First-principles data

Ba2GeBi5 in I4mm, no. 107, Vac_Bi^{0} defect (12-fold site), 32-atom cell; GAM; density of states within about 0.4 eV of the Fermi energy: 0.513 states/eV per atom
K3F2Br in Immm, no. 71; HSE12 (remark: doubtful); directionally averaged hole effective mass (harmonic mean): 1.575 m0
MgLaPd2 in R-3m, no. 166; DFT (PBEsol); bulk modulus B0: 76 GPa
Sc4Rh2AuCu in R-3m, no. 166, (10-10)-oriented surface, 5.3 Å film; DFT (PBEsol); density of states within about 0.2 eV of the Fermi energy: 0.832 states/eV per atom
La2TiIr3Si4 in C222, no. 21, Zn_Si defect (site 2 of 3), 1 in 12; vdW-DF2; density of states within about 0.4 eV of the Fermi energy: 0.723 states/eV per atom
Ti2MnTe6, Vac_Te^{0} defect (next to 1 Mn and 2 Ti) in a sheet, 27-atom cell; r2SCAN meta-GGA; density of states within about 0.4 eV of the Fermi energy: 0.415 states/eV per atom; spin polarization ratio near the Fermi energy: 5.77 %; total spin magnetic moment of the cell: 10.06 μB; largest single-site spin moment (m_max): 3.554 μB
ordered W2SnTe0.5S3.5Se2 in P1, no. 1, middle pair; SOGGA11 (remark: doubtful: it includes the strain energy of another functional's geometry); defect–defect interaction energy (negative if attractive): 0.196 eV
NbVSn2S6Se2 in Cm, no. 8; r2SCAN meta-GGA; mean atomic volume: 23 Å^3/atom
CrFe2Al in P4/mmm, no. 123, Vac_Al^{0} defect, 32-atom cell, from the pure elements; r2SCAN meta-GGA (remark: doubtful: the cells may be in different spin or electronic states, so their differences needn't come from the stated change); defect formation enthalpy ΔHf: 2.1 eV
CsKLiSb in P21/m; PBEsol+D3; directionally averaged hole effective mass (harmonic mean): 1.688 m0
RhPt5Zn6 in P2/m, no. 10, Vac_Zn^{0} defect (next to 6 Pt, 2 Rh and 4 Zn), 24-atom cell; r2SCAN meta-GGA; mean outward displacement of first-shell atoms from the defect site: -0.028 Å; maximum host-atom displacement Δr_max: 0.077 Å
Sc2In2GaN5 in Immm, (010) surface, 9.1 Å film; r2SCAN+rVV10; EA: 3.2 eV
LaAuN in P4/nmm, (100) surface, 3.6 Å film; DFT (PBEsol) (remark: doubtful); density of states within about 0.2 eV of the Fermi energy: 0.258 states/eV per atom
Mg4ScSe5 in I4/mmm, no. 139, (001)-oriented surface, 13.7 Å film; rev-vdW-DF2 (remark: doubtful: it includes the strain energy of another functional's geometry); surface energy γ: 0.5 J m⁻²
CaSn2S5 in Pmmn, no. 59, two-dimensional crystal, 3 layers; r2SCAN+rVV10; EA: 5.0 eV
Al6Ge5 in R-3c, Au substituting for Ge (6-fold site), 1 in 20; r2SCAN meta-GGA (remark: doubtful); substitution energy: -0.2 eV
MgSc5CuNi5 in Cm, no. 8; PET-OMat-S (machine-learned potential); E_form: -0.4 eV atom⁻¹
ordered Mg2In2.5Ga0.5 in P-1, no. 2; DFT (PBEsol); E_form: -0.1 eV atom⁻¹
YAP (YAlO3), W_Al defect, 1 in 8; SCAN; theoretical largest energy gap near the Fermi level: 3.277 eV; theoretical occupied-unoccupied gap: 1.670 eV
Ta3FeCo7Sn in R3m; DFT (PBEsol); net spin moment: 0.4 μ_B/atom
Ga4As3Bi in C2, no. 5, Zn_Ga defect (next to 2 As and 2 Bi), 1 in 24; r2SCAN meta-GGA; theoretical occupied-unoccupied gap: 0.000 eV
CdBeHg2Te4 in I-42m, no. 121; vdW-DF2; bulk modulus B0: 32 GPa
AuCu2GaTe4 in I-42m, Cd substituting for Ga, 1 in 4; r2SCAN+SOC (remark: doubtful: it includes the strain energy of another functional's geometry); substitution energy: 0.5 eV
Fe3As in P63/mmc, no. 194, (10-10)-oriented surface, 13.0 Å film; DFT (PBEsol); net spin moment: 1.6 μ_B/atom
LaCo5P3 in Cmcm, no. 63, As_P defect (6-fold site), 1 in 12; PBEsol+U; density of states within about 0.4 eV of the Fermi energy: 0.604 states/eV per atom
β-InSe, Si_In defect, 1 in 16; r2SCAN+D3(BJ) (remark: doubtful); substitution energy: 2.0 eV
Zr4CoGa in P4/mcc, no. 124; r2SCAN meta-GGA; mean atomic volume: 19 Å^3/atom
Ta2NbMoSe8 in P-6m2, neutral Se vacancy (site 2 of 4), 36-atom cell, from the pure elements; r2SCAN meta-GGA (remark: doubtful: it includes the strain energy of another functional's geometry); defect formation enthalpy ΔHf: 2.4 eV
CoAl2Si2 in C2/m, no. 12, (010)-oriented surface, 5.5 Å film; HSE06 hybrid DFT (remark: doubtful: it includes the strain energy of another functional's geometry); surface energy γ: 1.5 J m⁻²
BeSnSb2, thin (110)-oriented layer, about 11 Å thick (on the ordered crystal's own axes), with As for the outermost Sb; HSE06 hybrid DFT; theoretical minimum direct energy gap: 0.789 eV
TiTaMoRh in F-43m, no. 216, (110)-oriented surface, 11.1 Å film; r2SCAN+SOC; surface energy γ: 2.7 J m⁻²
ordered Zr0.75Ti0.25O2 in Cm, no. 8; HSE06 hybrid DFT; mean atomic volume: 14 Å^3/atom